When the gas-phase reaction GeH3(NiPr2) → GeH4 + iPrN=CMe2 is calculated with PBE0-D3(BJ), the magnitude of the imaginary frequency at the transition state is 1080 1/cm, the R_TS(C-H) for bond breaking is 1.443 Å, the R_TS(Ge-N) for bond breaking is 2.202 Å and the transition-state Ge-H bond length (bond being formed) is 1.726 Å. When the etch step Cl2(g) → 2 Cl (each on 2 Cu) (Cl2 breaking its Cl-Cl bond) on clean Cu(110) (1.08 nm² cell) is calculated with r2SCAN+rVV10 (remark: not checked against measurements; no saddle was found), the E_a from the initial state of the path is 0.00 eV. When interstitial Ni at the As core of the 90° Shockley partial in GaAs (F-43m) (Burgers vector 1/6⟨112⟩, line along ⟨110⟩, glide plane (111), core structure: glide set, with the double-period reconstruction, one defect per 16.0 Å of line) is calculated with r2SCAN, the d_min(Ni–X) in bulk, X = any neighboring atom, charge state 0 is 2.39 Å, the Löwdin partial charge of Ni in the bulk for the 0 charge state is 0.48 e and the ΔV_rel (bulk, q = 0) is 7.4 Å3. When Cu on Si's site in Si2ON2 (Cmc21) (in the growth that favours it most, with chemical potentials relative to the elements of 0 eV for Cu and -1.69 eV for Si) is calculated with r2SCAN with HSE06 band edges (remark: an unsure finite-size correction; not checked against measurements), the formation energy at the VBM for charge state -3 is 17.25 eV. When the aqueous equilibrium [Co(H2O)6]²⁺ + C3H3NS ⇌ [Co(C3H3NS)(H2O)5]²⁺ + H2O (ligand, in any protonation state: thiazole) is calculated with PBE0-D3(BJ)/SMD//B3LYP-D4 with 12 explicit outer waters (remark: the same calculation in ωB97M-V/SMD missed its lab check; the method's mean absolute error on like measurements is 2.2 log units), the binding constant expressed as log10 K at 25 °C is 5.0. We ran ωB97X-D3(BJ) on gas-phase protolytic ligand exchange between TiCl4 and (CH3)2NNH2 forming Ti(CH3N(CH3)NH)Cl3 and HCl and found that its activation entropy ΔS‡ at 298 K and 1 bar for the singlet pathway from isolated reactants is -171.6 J/(mol K) and its ΔZPVE from the separated reactants to the singlet TS is -9.7 kJ mol⁻¹. When an interstitial Ba in organosilicate glass (SiCOH) with CH2 making up a quarter of the inter-silicon bridges (charge 0, mean over cells' lowest sites) is calculated with r2SCAN (remark: this method missed its lab check; the glass is a bond-switching model), the NN distance around Ba is 2.48 Å. We ran scalar-relativistic r2SCAN on a pair of neutral Ne and Cl atoms in vacuum (lowest electronic state found) and found that its HOMO energy at 2.6 Å is -8.36 eV and its HOMO energy at 2.8 Å is -8.40 eV.